DFT results

Within PBEsol, Hf3ZrO8 (space group P-42m) (+0.5% biaxial strain in the (001) plane) is found to have an electron effective mass of 0.83 m_e.